Relaxed structures from a DFT study of interstitial O near the interface of SiO2 on 4H-SiC(1-100)

They can include metastable forms and reference structures, such as a clean host or a free molecule. Learned potentials proposed many of the starting structures, and made any amorphous part.

A periodic cell (C80H4O70Si112), relaxed in r2SCAN:
266
Lattice="12.3112 0 0 0 10.0772 0 -0.1149 0.7693 25.09" pbc="T T T"
Si 7.737 5.091 0.098
Si 4.512 5.334 0.183
C 1.441 7.2 0.214
C 4.434 7.236 0.198
H 2.99 10.062 0.189
Si 1.47 5.313 0.303
Si 10.763 5.119 0.38
C 10.818 7.001 0.35
C 6.114 4.64 0.994
Si 6.089 2.728 1.117
Si 3.006 2.822 1.121
Si 2.951 7.8 1.138
Si 9.287 7.771 1.113
Si 12.284 2.649 1.16
Si 9.188 2.678 1.233
C 0.003 4.531 1.181
C 9.181 4.51 1.152
C 3.023 4.705 1.186
Si 12.281 7.765 1.194
Si 5.879 7.899 1.156
C 12.206 9.642 1.198
C 2.996 9.67 1.216
C 6.076 9.738 1.222
C 9.16 9.657 1.179
C 1.513 2.106 2.034
C 4.529 2.168 2.004
Si 1.462 0.22 2.054
Si 7.626 0.204 2.096
Si 10.699 0.189 2.101
Si 4.529 0.281 2.053
C 7.619 2.102 2.061
C 10.737 2.076 2.081
Si 6.106 5.252 2.846
Si 9.172 5.22 2.907
Si 3.026 5.28 2.947
C 9.189 7.119 2.886
C 3.011 7.168 2.93
C 6.1 7.155 2.864
Si 12.277 5.212 2.952
C 12.273 7.114 2.952
Si 1.495 2.728 3.819
Si 4.553 2.75 3.799
Si 7.634 2.728 3.82
Si 10.727 2.717 3.836
C 1.5 4.615 3.848
C 4.579 4.637 3.793
C 7.629 4.621 3.79
C 10.717 4.605 3.816
Si 10.723 7.743 3.822
Si 1.485 7.769 3.844
Si 4.555 7.786 3.806
Si 7.649 7.761 3.782
C 7.646 9.644 3.848
C 1.472 9.658 3.833
C 4.557 9.676 3.821
C 10.712 9.631 3.856
Si 3.018 0.212 4.714
Si 6.1 0.211 4.71
Si 9.182 0.199 4.734
Si 12.255 0.201 4.729
C 3.027 2.108 4.702
C 6.095 2.106 4.686
C 9.181 2.098 4.714
C 12.264 2.099 4.714
Si 1.492 5.245 5.62
Si 7.645 5.247 5.576
Si 10.723 5.24 5.594
Si 4.577 5.252 5.577
C 1.492 7.14 5.62
C 4.575 7.149 5.582
C 7.655 7.139 5.568
C 10.725 7.13 5.6
Si 3.027 2.727 6.473
Si 6.109 2.725 6.457
Si 9.192 2.723 6.49
Si 12.26 2.724 6.487
C 3.042 4.617 6.492
C 6.108 4.613 6.459
C 9.189 4.612 6.476
C 12.255 4.613 6.498
Si 3.038 7.763 6.494
Si 6.122 7.766 6.466
Si 9.19 7.76 6.484
Si 12.259 7.759 6.504
C 9.195 9.649 6.504
C 12.26 9.647 6.503
C 3.025 9.652 6.489
C 6.115 9.653 6.481
C 4.574 2.097 7.327
C 1.481 2.098 7.36
C 7.648 2.097 7.352
C 10.733 2.104 7.397
Si 1.487 10.28 7.382
Si 4.573 10.278 7.358
Si 7.655 10.281 7.373
Si 10.733 10.283 7.4
Si 6.113 5.241 8.23
C 6.136 7.134 8.238
Si 3.046 5.24 8.281
Si 9.197 5.243 8.259
Si 12.251 5.241 8.282
C 3.051 7.134 8.276
C 9.199 7.137 8.263
C 12.26 7.134 8.289
Si 1.476 2.713 9.13
Si 4.583 2.72 9.081
Si 7.653 2.722 9.122
C 1.481 4.604 9.148
C 7.646 4.61 9.094
Si 4.615 7.748 9.143
C 4.586 9.632 9.125
C 7.67 9.648 9.147
Si 10.74 2.728 9.187
C 4.601 4.609 9.165
C 10.718 4.619 9.208
Si 1.502 7.758 9.157
Si 7.666 7.763 9.151
Si 10.719 7.763 9.185
C 1.489 9.645 9.161
C 10.745 9.652 9.18
C 3.042 2.062 9.914
C 6.101 2.083 9.959
C 9.186 2.091 10.021
Si 3.05 10.241 10.012
Si 6.12 10.277 9.999
C -0.025 2.112 10.112
Si -0.033 10.285 10.092
Si 9.206 10.286 10.052
Si 7.645 5.247 10.842
Si 1.482 5.248 10.916
C 1.514 7.139 10.934
C 4.662 7.126 10.929
C 7.677 7.145 10.937
Si 4.646 5.232 10.98
Si 10.716 5.27 11.015
C 10.707 7.163 10.994
Si 3.03 2.711 11.612
Si 6.064 2.687 11.712
C 3.032 4.6 11.743
Si 9.206 2.694 11.794
C 9.122 4.57 11.767
Si 3.107 7.71 11.775
Si -0.034 7.778 11.812
Si 6.172 7.811 11.836
C 3.069 9.58 11.797
C 6.134 9.685 11.767
C 9.217 9.704 11.844
Si -0.02 2.766 11.933
C 6.207 4.56 11.857
C -0.045 4.661 11.922
Si 9.173 7.827 11.878
C -0.022 9.64 11.891
C 4.512 2.099 12.583
C 7.6 2.123 12.63
C 1.609 2.06 12.656
C 10.729 2.098 12.721
Si 1.568 10.232 12.702
Si 4.588 10.286 12.654
Si 7.645 10.334 12.682
Si 10.759 10.302 12.8
O 8.706 4.95 13.14
O 3.285 6.938 13.229
O 12.241 7.117 13.313
Si 2.997 5.345 13.45
Si 7.164 4.455 13.516
O 6.384 7.501 13.466
O 8.976 7.567 13.51
Si 0.09 5.518 13.604
H 10.656 2.493 13.745
O 7.308 2.843 13.883
O 2.127 2.538 13.954
Si 3.774 2.784 14.119
H 4.623 9.831 14.059
O 1.569 5.258 14.191
O 1.742 9.73 14.236
O 7.609 9.722 14.197
O 4.019 4.411 14.316
Si 7.66 8.091 14.345
O 10.833 9.833 14.373
O 11.391 5.086 14.781
O 6.691 5.133 14.865
O 4.233 2.07 15.467
O 2.817 7.73 15.74
Si 1.785 8.991 15.673
O 7.672 7.801 15.938
Si 11.211 9.394 15.893
O 0.26 8.504 15.952
Si 11.368 4.663 16.34
O 11.074 3.07 16.398
Si 6.147 5.159 16.381
O 5.119 6.411 16.417
O 9.987 8.64 16.595
O 11.54 0.589 16.818
Si 4.041 7.531 16.801
O 2.305 10.07 16.782
Si 4.233 2.835 16.895
O 5.524 3.777 16.942
O 2.993 3.864 17.033
O 4.673 9.038 17.035
O 0.479 4.916 17.115
O 10.151 5.424 17.055
Si 8.546 8.309 17.248
O 7.447 5.258 17.288
Si 11.75 2.028 17.436
O 0.994 2.408 17.664
Si 3.644 10.141 17.712
Si 1.58 3.917 17.794
O 4.202 1.576 17.917
Si 8.846 5.495 18.006
O 7.831 9.58 18.004
O 3.363 7.101 18.212
O 8.738 7.103 18.351
O 11.095 2.2 18.896
O 8.976 4.307 19.116
O 3.327 9.573 19.2
O 1.896 4.31 19.327
Si 8.147 10.154 19.521
Si 3.539 7.996 19.554
O 9.739 9.782 19.576
O 7.991 1.732 19.759
O 5.054 7.766 20.057
O 12.044 8.245 20.069
Si 8.647 3.19 20.28
Si 11.376 2.183 20.494
O 2.366 7.544 20.545
O 7.201 9.29 20.569
Si 10.944 9.356 20.569
Si 1.287 4.372 20.823
O 11.713 0.661 20.944
O 0.26 3.137 20.991
O 0.501 5.79 20.957
Si 0.816 7.382 20.957
O 9.984 2.746 21.091
Si 6.247 8.051 21.116
O 7.082 6.67 21.311
O 7.833 4.114 21.364
O 10.117 8.738 21.785
O 2.491 4.189 21.925
Si 7.966 5.561 22.111
O 9.49 6.207 22.193
O 0.663 7.958 22.448
O 5.457 8.32 22.503
Si 9.778 7.666 22.893
O 2.92 8.994 23.109
Si 2.754 4.552 23.48
Si 1.383 8.805 23.609
Si 4.457 8.921 23.614
O 7.492 5.313 23.652
O 8.403 8.056 23.651
O 0.741 10.317 23.676
O 4.947 10.487 23.744
O 4.091 5.477 23.758
O 10.461 0.819 23.887
O 7.611 0.867 23.891
O 1.453 5.453 23.887
O 10.931 7.976 24.013
H 10.665 5.437 24.07
Si 11.952 1.029 24.563
Si 6.132 1.115 24.577
Si 9.043 1.192 24.6
O 2.852 3.306 24.561
O 5.943 2.736 24.741
O 12.182 2.65 24.769
O 9.078 2.813 24.815
C 7.972 7.739 24.971
O 6.722 8.307 24.99

A periodic cell (C80H4O70Si112, charge -2), relaxed in r2SCAN:
266
Lattice="12.3112 0 0 0 10.0772 0 -0.1149 0.7693 25.09" pbc="T T T"
Si 7.581 5.196 0.156
Si 4.499 5.29 0.211
C 1.446 7.193 0.211
C 4.535 7.169 0.216
H 3.024 10.025 0.186
Si 10.689 5.176 0.305
Si 1.443 5.306 0.293
C 10.64 7.062 0.269
C 7.671 7.032 0.367
Si 6.055 2.689 1.134
Si 2.987 2.796 1.129
C 6.038 4.564 1.054
C 9.114 4.573 1.133
Si 3.011 7.763 1.127
Si 6.116 7.8 1.057
Si 12.207 7.775 1.088
Si 9.151 2.729 1.23
Si 12.251 2.675 1.151
C 12.25 4.564 1.154
C 2.982 4.68 1.195
Si 9.147 7.761 1.17
C 3.005 9.638 1.214
C 6.114 9.696 1.24
C 9.152 9.669 1.175
C 12.192 9.656 1.18
Si 1.455 0.204 2.031
Si 4.551 0.222 2.047
C 1.481 2.101 2.033
C 4.501 2.117 2.022
Si 7.625 0.206 2.099
Si 10.68 0.199 2.084
C 7.607 2.104 2.075
C 10.71 2.099 2.081
Si 6.064 5.25 2.87
Si 9.136 5.239 2.905
Si 12.233 5.221 2.924
Si 2.998 5.265 2.947
C 6.054 7.139 2.929
C 12.219 7.122 2.892
C 2.993 7.151 2.933
C 9.16 7.13 2.955
Si 1.469 2.722 3.812
Si 4.527 2.728 3.798
Si 7.614 2.727 3.823
Si 10.704 2.721 3.832
C 1.46 4.612 3.842
C 4.539 4.613 3.814
C 7.605 4.613 3.806
C 10.688 4.608 3.817
Si 7.6 7.745 3.806
Si 10.696 7.746 3.816
Si 1.452 7.76 3.799
Si 4.544 7.763 3.809
C 1.452 9.649 3.823
C 4.54 9.656 3.836
C 7.633 9.639 3.865
C 10.697 9.637 3.854
Si 2.999 0.198 4.703
Si 6.083 0.199 4.707
Si 9.165 0.195 4.733
Si 12.237 0.198 4.717
C 2.997 2.095 4.709
C 6.073 2.096 4.696
C 9.164 2.095 4.724
C 12.242 2.096 4.72
Si 1.464 5.24 5.609
Si 4.548 5.243 5.582
Si 7.623 5.243 5.579
Si 10.702 5.24 5.588
C 1.463 7.135 5.603
C 4.543 7.137 5.607
C 7.632 7.133 5.604
C 10.713 7.131 5.608
Si 3.003 2.718 6.472
Si 6.088 2.717 6.455
Si 9.175 2.719 6.489
Si 12.241 2.72 6.485
C 3.012 4.609 6.502
C 6.084 4.605 6.47
C 9.171 4.609 6.486
C 12.232 4.609 6.504
Si 3.011 7.754 6.488
Si 6.095 7.756 6.476
Si 9.174 7.755 6.487
Si 12.242 7.755 6.498
C 3.003 9.644 6.493
C 6.096 9.645 6.492
C 9.183 9.644 6.514
C 12.245 9.643 6.504
C 4.552 2.09 7.334
C 1.459 2.092 7.371
C 7.63 2.091 7.358
C 10.717 2.1 7.406
Si 1.469 10.274 7.381
Si 4.553 10.27 7.356
Si 7.64 10.274 7.372
Si 10.72 10.278 7.4
Si 6.095 5.235 8.232
Si 3.023 5.234 8.283
Si 9.183 5.239 8.26
Si 12.235 5.237 8.281
C 3.027 7.128 8.284
C 6.117 7.128 8.255
C 9.189 7.133 8.275
C 12.248 7.13 8.294
Si 1.46 2.708 9.135
Si 4.566 2.714 9.082
Si 7.638 2.716 9.12
C 7.631 4.605 9.101
Si 4.595 7.741 9.147
C 4.571 9.626 9.131
Si 10.727 2.723 9.19
C 1.462 4.598 9.16
C 4.582 4.604 9.173
C 10.704 4.615 9.217
Si 1.486 7.753 9.163
Si 7.652 7.757 9.153
Si 10.71 7.758 9.187
C 1.475 9.64 9.168
C 7.659 9.643 9.153
C 10.738 9.648 9.189
C 3.026 2.058 9.924
C 6.086 2.079 9.962
C 9.172 2.086 10.026
Si 3.037 10.236 10.016
Si 6.107 10.271 9.998
C -0.038 2.108 10.127
Si -0.04 10.28 10.101
Si 9.197 10.281 10.054
Si 7.634 5.242 10.845
Si 1.467 5.244 10.925
C 1.502 7.135 10.945
C 4.65 7.121 10.94
C 7.668 7.141 10.942
Si 4.632 5.227 10.984
Si 10.707 5.265 11.02
C 10.702 7.159 11
Si 3.019 2.706 11.622
Si 6.055 2.683 11.712
Si 9.196 2.689 11.794
C 3.018 4.596 11.753
C 9.112 4.566 11.77
Si 3.096 7.707 11.784
Si -0.042 7.773 11.823
Si 6.165 7.807 11.841
C 3.064 9.577 11.801
C 6.128 9.68 11.768
C 9.215 9.701 11.849
Si -0.028 2.761 11.946
C 6.197 4.556 11.863
C 12.253 4.657 11.941
Si 9.167 7.823 11.875
C -0.019 9.635 11.907
C 4.505 2.097 12.587
C 7.591 2.118 12.631
C 1.605 2.054 12.678
C 10.718 2.094 12.729
Si 1.576 10.222 12.729
Si 4.584 10.283 12.657
Si 7.64 10.329 12.681
Si 10.762 10.297 12.811
O 8.7 4.942 13.144
O 3.266 6.94 13.242
O 12.226 7.112 13.325
Si 7.158 4.45 13.524
Si 2.986 5.345 13.46
O 6.387 7.5 13.47
O 8.979 7.562 13.505
Si 0.074 5.515 13.627
H 10.642 2.485 13.754
O 7.301 2.837 13.885
O 2.132 2.537 13.972
Si 3.781 2.786 14.129
H 4.628 9.829 14.061
O 1.559 5.255 14.201
O 7.611 9.717 14.195
O 4.017 4.415 14.314
Si 7.668 8.086 14.347
O 1.808 9.72 14.258
O 10.878 9.839 14.382
O 11.387 5.099 14.819
O 6.696 5.132 14.871
O 4.281 2.081 15.464
Si 1.87 8.996 15.716
O 2.885 7.723 15.816
O 7.711 7.794 15.931
Si 11.268 9.374 15.898
O 0.337 8.522 15.962
O 11.104 3.052 16.394
Si 11.391 4.649 16.378
Si 6.2 5.17 16.409
O 5.187 6.427 16.45
O 10.078 8.523 16.532
O 11.523 0.569 16.849
O 2.382 10.08 16.816
Si 4.28 2.839 16.9
Si 4.122 7.548 16.886
O 5.562 3.789 16.953
O 3.024 3.852 17.01
O 4.748 9.066 17.042
O 0.52 4.891 17.117
O 10.204 5.393 17.147
Si 8.625 8.311 17.219
O 7.529 5.231 17.271
Si 11.774 2.015 17.448
O 1.03 2.378 17.626
Si 1.62 3.884 17.79
Si 3.723 10.143 17.765
O 4.262 1.593 17.925
O 8.034 9.669 17.882
Si 8.877 5.509 18.076
O 3.508 7.138 18.317
O 8.767 7.126 18.345
O 11.153 2.243 18.909
O 8.971 4.382 19.237
O 3.436 9.593 19.248
O 1.953 4.256 19.318
Si 8.273 10.184 19.452
O 9.878 9.8 19.551
O 8.11 1.766 19.683
Si 3.79 8.036 19.677
O 0.049 8.389 19.97
O 5.308 7.878 20.074
Si 8.67 3.188 20.346
O 7.25 9.359 20.359
Si 11.419 2.21 20.517
Si 11.12 9.348 20.501
O 2.584 7.587 20.664
Si 1.342 4.407 20.813
O 0.641 5.869 20.882
O 11.785 0.695 20.958
O 0.274 3.21 20.997
Si 1 7.461 20.951
O 10.032 2.756 21.122
O 6.931 6.404 21.172
Si 6.58 8.057 21.286
O 7.812 3.962 21.492
O 10.457 8.448 21.61
O 2.52 4.18 21.929
Si 7.831 5.479 22.142
O 9.337 6.142 22.251
O 5.389 8.235 22.435
O 7.94 8.299 22.391
O 0.727 7.963 22.465
Si 9.414 7.757 22.607
O 2.982 9.023 23.199
Si 2.751 4.525 23.494
Si 1.446 8.821 23.621
Si 4.56 8.863 23.628
O 7.333 5.406 23.709
O 0.748 10.317 23.686
O 4.993 10.453 23.747
O 7.651 0.99 23.839
O 4.085 5.429 23.788
O 10.477 0.885 23.865
O 1.441 5.42 23.887
H 10.659 5.471 24.009
O 10.234 8.176 23.981
Si 11.958 1.055 24.549
Si 6.18 1.064 24.582
Si 9.057 1.232 24.592
O 2.828 3.272 24.572
O 6.805 8.704 24.594
O 5.92 2.69 24.771
O 12.189 2.676 24.764
O 9.104 2.855 24.829

A periodic cell (C80H4O70Si112, charge +1, net moment 1 μB), relaxed in r2SCAN:
266
Lattice="12.3112 0 0 0 10.0772 0 -0.1149 0.7693 25.09" pbc="T T T"
Si 7.715 5.045 0.106
Si 4.51 5.322 0.177
C 1.455 7.199 0.206
C 4.489 7.231 0.185
H 2.998 10.066 0.183
Si 1.478 5.309 0.298
C 10.813 6.991 0.315
Si 10.771 5.103 0.363
C 6.11 4.639 1
Si 6.086 2.72 1.124
Si 3.006 2.823 1.116
C 9.177 4.524 1.137
Si 2.974 7.799 1.135
Si 12.289 2.647 1.155
Si 9.187 2.678 1.23
C 0.004 4.533 1.175
C 3.027 4.708 1.184
Si 9.336 7.789 1.158
Si 12.298 7.776 1.193
Si 5.88 7.919 1.195
C 9.157 9.649 1.168
C 12.208 9.645 1.188
C 3.003 9.669 1.208
C 6.071 9.754 1.222
C 1.515 2.107 2.03
C 4.528 2.173 2.006
Si 1.468 0.221 2.052
Si 7.623 0.209 2.102
Si 10.707 0.193 2.102
Si 4.523 0.289 2.061
C 7.623 2.106 2.059
C 10.735 2.081 2.075
Si 9.174 5.216 2.911
Si 3.028 5.28 2.949
Si 6.105 5.253 2.86
C 9.186 7.119 2.882
C 12.271 7.116 2.94
C 3.018 7.17 2.922
C 6.104 7.157 2.873
Si 12.279 5.212 2.951
Si 1.497 2.729 3.82
Si 7.636 2.729 3.827
Si 10.728 2.717 3.839
Si 4.553 2.752 3.806
C 1.501 4.617 3.842
C 4.579 4.639 3.793
C 7.632 4.623 3.787
C 10.718 4.607 3.809
Si 10.734 7.75 3.831
Si 1.49 7.772 3.842
Si 4.552 7.791 3.817
Si 7.647 7.769 3.798
C 7.648 9.648 3.847
C 1.473 9.659 3.828
C 4.557 9.68 3.821
C 10.712 9.634 3.851
Si 3.018 0.215 4.719
Si 6.099 0.215 4.717
Si 9.184 0.203 4.741
Si 12.258 0.204 4.732
C 3.027 2.11 4.7
C 6.096 2.109 4.685
C 9.183 2.1 4.713
C 12.265 2.101 4.71
Si 1.493 5.246 5.622
Si 7.647 5.248 5.583
Si 10.724 5.24 5.598
Si 4.577 5.254 5.584
C 1.493 7.141 5.613
C 7.657 7.14 5.568
C 10.725 7.131 5.595
C 4.575 7.151 5.582
Si 3.027 2.728 6.479
Si 6.11 2.727 6.463
Si 9.193 2.724 6.496
Si 12.261 2.726 6.49
C 3.042 4.618 6.491
C 6.109 4.615 6.458
C 9.19 4.613 6.475
C 12.255 4.615 6.495
Si 3.037 7.765 6.498
Si 6.121 7.769 6.473
Si 9.192 7.763 6.49
Si 12.261 7.762 6.506
C 12.261 9.649 6.5
C 3.025 9.653 6.488
C 6.115 9.655 6.481
C 9.196 9.65 6.503
C 4.574 2.098 7.326
C 1.481 2.099 7.359
C 7.649 2.099 7.352
C 10.734 2.106 7.396
Si 1.487 10.282 7.387
Si 4.573 10.28 7.363
Si 7.656 10.283 7.379
Si 10.734 10.285 7.405
Si 6.113 5.242 8.235
C 6.136 7.135 8.237
Si 3.045 5.241 8.286
Si 9.198 5.245 8.264
Si 12.251 5.242 8.285
C 3.05 7.135 8.274
C 9.2 7.138 8.261
C 12.26 7.135 8.285
Si 1.475 2.715 9.135
Si 4.583 2.721 9.086
Si 7.653 2.723 9.127
C 1.481 4.605 9.147
C 7.646 4.611 9.094
Si 4.614 7.749 9.146
C 4.586 9.633 9.125
C 7.67 9.649 9.146
Si 10.741 2.729 9.192
C 4.6 4.61 9.164
C 10.718 4.62 9.207
Si 1.501 7.76 9.16
Si 7.666 7.764 9.154
Si 10.72 7.764 9.188
C 1.488 9.646 9.16
C 10.745 9.653 9.18
C 3.041 2.063 9.914
C 6.1 2.084 9.959
C 9.186 2.092 10.022
Si 3.049 10.242 10.016
Si 6.12 10.278 10.002
C -0.025 2.113 10.113
Si -0.033 10.287 10.096
Si 9.207 10.287 10.056
Si 7.644 5.248 10.845
Si 1.481 5.249 10.919
C 1.513 7.14 10.933
C 4.661 7.126 10.928
C 7.677 7.146 10.935
Si 4.645 5.233 10.984
Si 10.716 5.271 11.019
C 10.707 7.164 10.992
Si 3.03 2.711 11.616
Si 6.063 2.687 11.716
C 3.031 4.6 11.744
Si 9.206 2.695 11.798
C 9.121 4.571 11.768
Si 3.107 7.71 11.778
Si -0.034 7.779 11.814
Si 6.17 7.812 11.836
C 3.069 9.581 11.797
C 6.134 9.685 11.767
C 9.217 9.705 11.845
Si -0.02 2.767 11.937
C 6.206 4.561 11.856
C -0.046 4.662 11.923
Si 9.172 7.828 11.878
C -0.022 9.64 11.892
C 4.511 2.099 12.585
C 7.6 2.122 12.632
C 1.609 2.06 12.658
C 10.729 2.099 12.723
Si 1.568 10.231 12.706
Si 4.588 10.286 12.657
Si 7.644 10.334 12.685
Si 10.759 10.302 12.804
O 8.703 4.951 13.14
O 3.284 6.938 13.23
O 12.238 7.117 13.313
Si 7.162 4.455 13.519
Si 2.996 5.345 13.454
O 6.382 7.497 13.463
O 8.975 7.565 13.508
Si 0.087 5.519 13.607
H 10.656 2.493 13.747
O 7.306 2.843 13.884
O 2.125 2.538 13.955
Si 3.772 2.783 14.123
H 4.624 9.829 14.06
O 1.567 5.259 14.192
O 1.744 9.723 14.237
O 7.607 9.717 14.198
O 4.017 4.41 14.319
Si 7.658 8.086 14.342
O 10.832 9.833 14.375
O 11.386 5.086 14.781
O 6.686 5.134 14.865
O 4.229 2.065 15.47
Si 1.784 8.986 15.676
O 2.813 7.723 15.751
O 7.668 7.79 15.934
Si 11.208 9.389 15.894
O 0.258 8.501 15.954
Si 11.367 4.659 16.337
O 11.072 3.065 16.396
Si 6.144 5.152 16.381
O 5.118 6.405 16.429
O 9.983 8.633 16.595
O 11.531 0.581 16.829
Si 4.038 7.524 16.809
O 2.303 10.066 16.785
Si 4.233 2.829 16.898
O 5.524 3.77 16.944
O 2.994 3.859 17.041
O 4.67 9.03 17.049
O 0.479 4.911 17.11
O 10.153 5.416 17.064
Si 8.542 8.299 17.24
O 7.447 5.248 17.286
Si 11.746 2.024 17.434
O 0.989 2.403 17.669
Si 3.64 10.138 17.715
Si 1.577 3.912 17.79
O 4.202 1.57 17.922
Si 8.843 5.491 18.003
O 7.822 9.57 17.997
O 3.366 7.093 18.226
O 8.732 7.098 18.352
O 11.089 2.201 18.897
O 8.965 4.312 19.13
O 3.317 9.572 19.206
O 1.88 4.311 19.328
Si 8.141 10.148 19.504
Si 3.526 7.998 19.558
O 9.735 9.78 19.565
O 7.982 1.722 19.75
O 5.03 7.771 20.099
O 12.035 8.237 20.074
Si 8.641 3.176 20.269
Si 11.368 2.181 20.491
O 2.356 7.546 20.558
O 7.207 9.28 20.567
Si 10.94 9.357 20.55
Si 1.277 4.365 20.82
O 11.702 0.656 20.948
O 0.249 3.133 21.004
O 0.491 5.785 20.974
Si 0.808 7.375 20.959
O 9.973 2.736 21.093
Si 6.252 8.05 21.113
O 7.084 6.663 21.313
O 7.816 4.085 21.37
O 10.101 8.727 21.767
O 2.487 4.182 21.921
Si 7.949 5.533 22.092
O 9.478 6.181 22.193
O 0.649 7.954 22.458
O 5.522 8.315 22.546
Si 9.782 7.639 22.849
O 2.937 8.976 23.1
Si 2.753 4.545 23.469
O 8.383 8.023 23.627
Si 1.395 8.806 23.596
Si 4.472 8.927 23.602
O 7.489 5.319 23.653
O 0.754 10.316 23.673
O 4.949 10.494 23.74
O 4.093 5.473 23.754
O 10.466 0.822 23.881
O 7.612 0.873 23.886
O 1.456 5.451 23.884
H 10.679 5.442 24.046
O 10.875 8.016 24.011
Si 11.961 1.034 24.55
Si 6.132 1.129 24.571
Si 9.048 1.2 24.586
O 2.856 3.305 24.559
O 5.947 2.747 24.739
O 12.184 2.653 24.762
O 9.078 2.818 24.811
C 7.955 7.744 24.887
O 6.863 8.473 25.067
